Calculated properties

Crystal  Symmetry  Case  Functional  Result
Hf4CrCN4  I4mm, no. 107  -  MS0  density of states N(E) averaged over approximately EF ± 0.2 eV 0.248 states/eV per atom; spin polarization near EF 2.57 %; max. atomic spin moment ms 2.756 μ_B
CoPdTi2  Pm, no. 6  -  r2SCAN  density of states N(E) averaged over approximately EF ± 0.2 eV 0.767 states/eV per atom; Fermi velocity averaged over the Fermi surface 2.596 10⁵ m/s
Ta2W5  C2/m, no. 12  -  LAK  density of states N(E) averaged over approximately EF ± 0.2 eV 0.379 states/eV per atom
PtNb2S4Se2  C2/m, no. 12  +2.4% biaxial strain parallel to (010)  HSE06+D3(BJ)  density of states N(E) averaged over approximately EF ± 0.2 eV 0.142 states/eV per atom